DFT results

formula, symmetry, system, method, remark, result
CoFe2O4 (cobalt iron oxide), Fd-3m, -, DFT (PBE), -, volume 9.6 Å³/atom
PbSiCS, R3m, -, PBE+D3(BJ), -, volume 21.7 Å³/atom
HfTa2O6, I4/mmm, "(100) surface, 5.3 Å film", DFT (PBEsol), -, surface energy σ 1.74 J/m^2
Ru-Ni-Al compound RuNiAl2, P4/mmm, -, DFT (PBE), doubtful: it includes the strain energy of another functional's geometry, E_form -0.67 eV/atom
2H-S2W, P6_3/mmc, "neutral W antisite on the S site (WS), simulation box of 24 atoms", r2SCAN meta-GGA, -, total spin moment per cell 2 Bohr magnetons; largest local spin magnetic moment μ_spin 1.696 Bohr magnetons
CsAg2Cl2I, P21/m, -, DFT (PBEsol), -, average ε_∞ 3.690; n_∞ (orientational average) 1.921
MnAl2O4 spinel, Fd-3m, "Ag substituting for Mn, 1 in 8", r2SCAN meta-GGA, "doubtful: the moment doesn't fit the electron count, so bands are partly filled on this k-mesh", total spin moment per cell 5.262 Bohr magnetons; largest local spin magnetic moment μ_spin 3.916 Bohr magnetons
AsCa2Cd2I2Sb, Fmm2, -, PBE+D3(BJ), -, CBM effective mass 0.22 m0